DFT results

According to HSE06, In2Al4P5Sb (P3m1) has a computed smallest direct gap of 1.357 eV.

At the PBEsol+D3 level, tetragonal Sr4Bi2O (I4mm) (remark: doubtful) shows an energy of formation of -1.72 eV/atom.

At the PBEsol level, hexagonal BiTeF (P63mc) shows a bulk modulus of 28 GPa.

According to r²SCAN, Nb6TaAl (Cmmm) has a volume of 17.7 Å³/atom.

According to PBEsol+DMFT, monoclinic Zr2CoNi (P21/m) has a largest lasting moment of a d shell in the paramagnet of 0.066 μB, a largest instantaneous moment of a d shell of 1.424 μB and a mass enhancement of the quasiparticles of 1.100.

According to TM, cubic Sc6AlSnC2 (Fm-3m) has a density of states within about 0.4 eV of the Fermi level of 0.340 states/eV per atom and an energy of mixing from Sc3AlC and Sc3SnC in the Pm-3m structure of -15.53 meV/atom.

At the PBEsol level, tetragonal TaIr2Cu (P4/mmm) shows an energy of formation of -0.40 eV/atom.

According to r²SCAN, AuCuIn4 (P4/mmm) (+0.5% biaxial strain in the (110) plane) has a strain normal to the (110) plane of -0.549 %.